Simulation summary

Q: What does r2SCAN give for Ca2GaOY in P4/mmm, tetragonal?
A: The intensity reflection coefficient at 450 nm is 49 %, the intensity reflection coefficient at 550 nm is 46 %, the intensity reflection coefficient at 633 nm is 46 % and the intensity reflection coefficient at 650 nm is 46 %.

Q: What does r2SCAN give for Bi2La2Rh3 in I2_13, cubic?
A: The intensity reflection coefficient at 450 nm is 41 %, the intensity reflection coefficient at 550 nm is 44 %, the intensity reflection coefficient at 633 nm is 46 % and the intensity reflection coefficient at 650 nm is 47 %.